With PET-OMAD-S (machine-learned potential), we obtain for intermetallic Ba5RhAu2 [Pbam, orthorhombic] a bulk modulus of 23 GPa.
With r²SCAN+D3(BJ), we obtain for a neutral Hf-site vacancy in scandium hafnium nitride ScHf3N4 [Pm-3m, cubic] (simulation box of 32 atoms) a density of states within about 0.4 eV of the Fermi level of 0.220 states/eV per atom.